Calculated properties

formula	space group	case	functional	remark	result
ordered Mg0.5Zn0.5O	Pmc2_1, No. 26	Pt_Zn defect, ordered phase of the alloy	r2SCAN with HSE06 band edges	a charge may not be stable	lowest stable charge -2 e
monoclinic HfO2	P21/c	Ba on Hf's site, with the pure elements as reservoirs	HSE06	a hybrid suits this metal reservoir poorly; not checked against measurements	formation energy with Fermi level at valence band top (charge +2) 7.64 eV
reaction C2H6* → 2 CH3* on Sc/Si-terminated ScSi(010) (axes c < a < b)	-	-	harmonic transition-state theory on rev-vdW-DF2	this method missed its lab check on barriers	log10 of the forward rate constant in s⁻¹ (200 °C) -9.2; log10 of the forward rate constant in s⁻¹ (300 °C) -5.5; log10 of the forward rate constant in s⁻¹ (400 °C) -2.8; log10 of the backward rate constant in s⁻¹ (300 °C, per site at unit coverages) -7.6; log10 of the reaction probability per collision from the gas (300 °C) -17.0
GaAs(110) slab, initially bare, with H surface coverage of 13.3 atoms per square nanometre	-	reaction H(g) → H(surface), A = 1.35 nm² per surface cell	HSE06//r2SCAN+rVV10	r2SCAN+rVV10 missed its lab check on metals; a rebuilt layer, which a real surface needn't reach	mean reaction energy (from zero up to this coverage) -2.25 eV
excess bromine atom in a-TiSi	-	in one cell, at the highest saddle of the easiest endless path, with nearby atoms Ti 2.40, Ti 2.42, Ti 2.47, Ti 2.68, Ti 3.00 Å away	r²SCAN	a learned potential made the glass	Bader charge of Br -0.86 e; rough partial volume of Br 29.1 Å³; change in the cell's magnetic moment on adding Br 0.83 μB; largest displacement of a host atom (one of Si) 2.49 Å
alpha-cristobalite SiO2 (101) surface carrying 4.9 × 10¹⁴ single silanols/cm²	-	band of the antisymmetric B-O stretch of OH bonded to B (one mode per cell) at the reacting site before the step B-O-H* + Hf(NMe2)4 → B-O-Hf(NMe2)3* + HNMe2 (earlier: BCl3 binds at O-H and loses Cl as HCl, then H2O replaces the grafted group's Cl with OH, releasing HCl (twice)), A_cell = 1.6 nm²	GGA-PBEsol	-	mean length of the stretching bonds 1.378 Å
Pd(111)/w-Zn0.67Mg0.33O(0001)/Pd(111) capacitor in short circuit	-	film: 8 cation layers, single domain, alloy ordering: zigzag minority-cation chains, electrodes: FCC Pd strained to film, interfaces: abrupt	RPBE on r2SCAN+rVV10 geometries	the same calculation in HSE06 missed its lab check; sensitive to spin	electron barrier (interface that the polarization points away from) 0.51 eV; electron barrier (interface that the polarization points toward) 0.69 eV; hole barrier (interface that the polarization points away from) 1.32 eV; hole barrier (interface that the polarization points toward) 1.14 eV
amorphous indium gallium zinc oxide with an atomic ratio of In:Ga:Zn = 2:3:1	-	O atom (bonded to 1 In and 2 Ga; 3.40 Å from the defect) at interstitial H (charge -1; as H on metal; nearest metals Ga at 1.7 Å, Zn at 1.8 Å, Ga at 2.7 Å, Ga at 3.1 Å and In at 3.2 Å)	LAK on r2SCAN geometries	such values missed their lab check; a learned potential made the glass; usually not the lowest form at this charge	quadrupole coupling C_Q of ¹⁷O 5.43 MHz